Simulation summary

Sr2ZnCdO2Se2 (Cm) by r2SCAN -> CBM effective mass 0.24 m0
CdZn₃Se₃Te (Pmm2), ε_[010] = -1.2%, uniaxial by HSE06 -> calculated band gap 1.68 eV
Zr₄ZnInN₂ (P6̄m2) by PBEsol (remark: without LO-TO splitting) -> highest-frequency Γ mode without LO–TO splitting 532 1/cm
Ag2PbSiS2Se2 (Fmm2) by HSE06 -> calculated minimum direct band gap 1.879 eV
BiGaTeO₆ (P312) by PET-OMat-S (machine-learned potential) -> volume per atom 13.3 Å³/atom
Zr₂Hf₃Ir (R3̄m) by SevenNet-l3i5 (machine-learned potential) (remark: without LO-TO splitting) -> highest-frequency Γ mode without LO–TO splitting 186 1/cm
Cs₂K₂Mg₄SbP₃ (I4mm) by mTASK -> directional harmonic mean hole mass ⟨1/m_h*⟩⁻¹ 0.860 m0
TlIn3H4S4 (P1) by rVV10 -> lowest zone-center optical phonon frequency (negative if imaginary) 34.44 1/cm